HSE run on cubic CuGaPtZn in F-43m, cubic finished: cell volume per atom = 14.0 A^3/atom